## SiO2 on Ge(001), Ge dangling bond (backed by two Ge and one O) with P in place of the Ge (charge 0; 0.6 Å into the Ge from the interface; nearest its centre are P at 0.0 Å, O at 1.6 Å and Ge at 2.4 Å) in a stack
PBEsol on HSE06 geometries results
remark: atoms' shifts narrowly missed their lab check; one small model of the interface
initial-state Ge 2p XPS shift produced by the defect at a single atomic site 3.7 Å from its center: -0.01 eV
initial-state O 1s XPS shift produced by the defect at a single atomic site 3.8 Å from its center: 0.02 eV
initial-state O 1s XPS shift produced by the defect at a single atomic site 3.9 Å from its center: 0.24 eV
defect-induced chemical shift of the germanium 2p binding energy (initial state, one atom, lower-valued of 2 environments at 4.0 Å from the defect centre): -0.02 eV
initial-state Ge 2p core-level shift (CLS) in binding energy due to the defect for a single atom at 4.0 Å from its centre (higher in value of 2 inequivalent sites there): 0.04 eV
defect-induced ΔEB(Ge 2p) (initial state, averaged over 2 atoms 4.1 Å from the defect center): 0.01 eV